r2SCAN+rVV10 predicts that cubic AlSb(110) deposited on cubic TaRuSb(110) has a work of separation per unit area of 2.28 J/m², a shortest distance across the interface of 2.66 angstrom and an interface dipole of -0.230 eV.